Crystal & Space group & Theory & E$_{form}$ [eV/atom] \\
\hline
tetragonal Rh$_{2}$PtIn intermetallic & P4/mmm, #123 & DFT (r2SCAN) & -0.29 \\
orthorhombic Na$_{3}$PaO$_{4}$ (sodium protactinium oxide) & Cmmm, #65 & DFT (r2SCAN) & -2.71 \\
Ca2TiIr3Ge4 & P-4m2 & DFT (r2SCAN) & -0.66 \\
orthorhombic RbEuI$_{3}$ (rubidium europium iodide) & Cmcm, #63 & r²SCAN+rVV10 & -1.82 \\
hexagonal MnP$_{2}$O$_{7}$ & P6$_{3}$/m, #176 & r²SCAN+U & -2.24 \\
monoclinic GdPtF$_{7}$ (gadolinium platinum fluoride) & P2$_{1}$/c, #14 & DFT (r2SCAN) & -2.82 \\
monoclinic LaCuGe$_{3}$ (lanthanum copper germanide) & P2/m, #10 & DFT (r2SCAN) & -0.50 \\
IrAg$_2$Cl$_2$F$_4$ & No. 2 & DFT (r2SCAN) & -1.24 \\
tetragonal CsK$_{2}$ZnH$_{5}$ (cesium potassium zinc hydride) & I4/mcm, #140 & DFT (r2SCAN) & -0.31 \\
Y4CuZn2Ga & R-3m & DFT (r2SCAN) & -0.41 \\
orthorhombic SmV$_{2}$O$_{6}$(IO$_{3}$) & Pbcm, #57 & DFT (r2SCAN) & -2.25 \\
trigonal CaMgPt$_{2}$Si$_{2}$ (calcium magnesium platinum silicide) & P-3m1, #164 & DFT (r2SCAN) & -0.91 \\
orthorhombic La$_{3}$Ag$_{4}$Sn$_{4}$ intermetallic & Immm, #71 & DFT (r2SCAN) & -0.65 \\
monoclinic SrPd$_{11}$Si (strontium palladium silicide) & C2/m, #12 & DFT (r2SCAN) & -0.34 \\
Ca2PdCuAl4 & Amm2 & DFT (r2SCAN) & -0.53 \\
monoclinic La$_{3}$YNi$_{2}$ intermetallic & C2/m, #12 & DFT (r2SCAN) & -0.21 \\
GdTl$_9$Se$_6$ & No. 87 & r²SCAN+rVV10 & -0.70 \\
cubic Ba$_{2}$ScGeO$_{6}$ & Fm-3m, #225 & DFT (r2SCAN) & -2.78 \\
orthorhombic YbPdSn$_{2}$ intermetallic & Cmcm, #63 & DFT (r2SCAN) & -0.70 \\
triclinic C$_{16}$H$_{22}$N$_{2}$O$_{4}$S & P1, #1 & r²SCAN+rVV10 & -0.24 \\
rhombohedral C$_{12}$H$_{18}$S$_{6}$ & R-3, #148 & r²SCAN+rVV10 & -0.06 \\
rhombohedral Ca$_{4}$Zn$_{3}$Sn intermetallic & R-3m, #166 & DFT (r2SCAN) & -0.37 \\
Ni3Al5 & C2/c & DFT (r2SCAN) & -0.49 \\
orthorhombic CrPSe$_{3}$ & Pnma, #62 & r²SCAN+rVV10 & -0.41 \\